DFT results

RbNi2P2 (#139) | r2SCAN | G 29 GPa | E-modulus 71 GPa
HfZr7O16 (#119) | r2SCAN | G 69 GPa | E-modulus 186 GPa
PbV4O9 (#85) | r2SCAN+U | G 36 GPa | E-modulus 87 GPa
Pd5SnTe2 (#139) | r2SCAN+rVV10 | G 37 GPa | E-modulus 91 GPa
SmYbHf2Si8C3N11 (#1) | r2SCAN | G 131 GPa | E-modulus 322 GPa
FeInF5 (C2/c) | r2SCAN+U | G 33 GPa | E-modulus 90 GPa
Pd7Se2 (#14) | r2SCAN | G 33 GPa | E-modulus 92 GPa
Tl2AgGa3Al4S12 (P21) | r2SCAN | G 19 GPa | E-modulus 47 GPa
HoScMg (#62) | PBEsol | G 23 GPa | E-modulus 58 GPa
Sn3Si2O(PO4)6 (#148) | r2SCAN | G 47 GPa | E-modulus 113 GPa
Mg8TiSn7N16 (#26) | r2SCAN | G 66 GPa | E-modulus 172 GPa
TiO2 (#12) | r2SCAN | G 40 GPa | E-modulus 104 GPa [expt.: TiO2 (rutile, P42/mnm): shear modulus = 111.5 GPa (polycrystal, 298 K), Young's modulus = 283 GPa (ceramic)]
LuMgHf2N4 (#74) | PBEsol | G 164 GPa | E-modulus 393 GPa
InSnI3 (#62) | r2SCAN+rVV10 | G 8 GPa | E-modulus 21 GPa
bixbyite Lu2O3 | r2SCAN | G 75 GPa | E-modulus 195 GPa [expt.: shear modulus = 69.31 GPa (Mn2O3 type, polycrystal, 293 K, 96% dense, resonance), Young's modulus = 178 GPa (ceramic)]
LiAgCo2O4 (#194) | r2SCAN+U | G 69 GPa | E-modulus 184 GPa
BaCaPCl (#160) | r2SCAN | G 16 GPa | E-modulus 41 GPa
Ti2V3C5 (#166) | r2SCAN | G 220 GPa | E-modulus 530 GPa
Na4Li2O (#164) | r2SCAN | G 7 GPa | E-modulus 18 GPa
K5Ni2O4F (#139) | r2SCAN+U | G 17 GPa | E-modulus 43 GPa
CuTeCl5 (#85) | r2SCAN+U+rVV10 | G 10 GPa | E-modulus 25 GPa
Hg2PI (#122) | PBEsol | G 11 GPa | E-modulus 29 GPa
Zr4SeS3 (#187) | r2SCAN | G 89 GPa | E-modulus 220 GPa
Ba8AgP5 (#1) | r2SCAN+rVV10 | G 19 GPa | E-modulus 48 GPa